Simulation summary

When interstitial hydrogen close to the interface of m-HfO2(001) with amorphous SiO2 (0.2 Å from interface 2 in a-SiO2, bonded to 1 O for q = +2 and to 1 Hf + 1 Si for q = -1) is calculated with HSE06 hybrid DFT (remark: one site in one model; a metastable level; includes a wider rearrangement of the stack; its rebonding leaves an atom further out short of a bond; the H stays a proton, with its electrons on the stack's own atoms; this method missed its lab check; includes rebonding), the vertical level above valence band of monoclinic HfO2 (charge 0 to -1) is 5.61 eV, the relaxation energy after the vertical transition (charge 0 to -1) is 1.93 eV, the vertical level above valence band of monoclinic HfO2 (charge -1 to 0) is 0.36 eV, the relaxation energy after the vertical transition (charge -1 to 0) is 3.32 eV and the mass-weighted displacement ΔQ between the charge states (0/-1) is 19.7 amu^½ Å.